DFT results

Compound & Space group & Case & Functional & Main component V$_{zz}$ of the iron EFG tensor [10²¹ V/m²] & EFG asymmetry parameter η at Fe \\
\hline
Fe$_{3}$CrO$_{6}$ & #5 & element: Fe & r²SCAN+U & -4.89 & 0.42 \\